DFT results

PET-OMAD-S (machine-learned potential) run on Pd2AgCuIn [R3m] (remark: without LO-TO splitting) finished: highest phonon wavenumber at q = 0 (without LO–TO splitting) = 212 cm^-1
DFT-HSE06 run on SrIn2SnO6 [R3] finished: computed widest gap in the density of states around E_F = 3.015 eV, computed HOMO-LUMO gap = 3.015 eV
r²SCAN+D3(BJ) run on monoclinic ZrSeTe [#12] finished: D(E) averaged from about 0.2 eV below to about 0.2 eV above E_F = 0.078 states/eV per atom
WC run on orthorhombic MnFe₂Ni₄Ga [#38] (remark: doubtful: it includes the strain energy of another functional's geometry) finished: mixing energy relative to MnFe₆Ga and MnNi₆Ga in the P6̄m2 structure = 52.17 meV atom⁻¹
HISS run on rhombohedral Co₃Al₄ [#160] finished: computed E_g = 0.00 eV
PET-MAD-S 1.6 (machine-learned potential) run on monoclinic Si₈GeCSn₆ [#8] finished: K_0 = 68 GPa
EAM (force field) run on monoclinic TiMo₈ [#12], (1 0 0)-oriented surface, 18.0-Å-thick slab finished: surface energy γ = 2.80 J m-2
DFT-r2SCAN run on orthorhombic CaAl₂Se₂Te₂ [#66] finished: hole effective mass (harmonic mean over directions) = 0.539 m_e
DFT-r2SCAN run on orthorhombic MgPd₂Au₅ [#55] finished: a = 5.741 Å, unit-cell edge length b = 11.49 Å, lattice constant c = 4.044 Å
PET-OMAD-S (machine-learned potential) run on tetragonal Hf₄MoPd₃ [#123], (1 1 0)-oriented surface, 9.2-Å-thick slab finished: surface energy γ = 1.73 J m-2
DFT-r2SCAN run on tetragonal Ni₉Zn₂Sb [#123] finished: D(E) averaged from about 0.4 eV below to about 0.4 eV above E_F = 0.752 states/eV per atom, spin polarization near the Fermi level = -46.95 %, largest single-site spin moment (m_max) = 0.549 μ_B
OFR2 run on cubic SrPd₄Ag [#216] finished: D(E) averaged from about 0.4 eV below to about 0.4 eV above E_F = 0.596 states/eV per atom